Q: What does r²SCAN give for Cu5ScS4 (P2/m) (no spin)?
A: The calculated smallest valence-to-conduction band separation at the same k-point is 1.11 eV.

Q: What does r²SCAN give for Al2RhOs (I4/mmm, No. 139)?
A: The shear elastic modulus is 136 GPa and the tensile modulus is 341 GPa.

Q: What does r²SCAN+rVV10 give for Rb2Fr2OBr2 (Pbam, No. 55)?
A: The mass per unit volume is 4.83 g cm⁻³ and the E_hull (compound itself excluded from the hull) is 26 meV per atom.

Q: What does HSE give for Fe2RbSeS2 (Cmcm, No. 63)?
A: The calculated smallest valence-to-conduction band separation at the same k-point is 2.43 eV.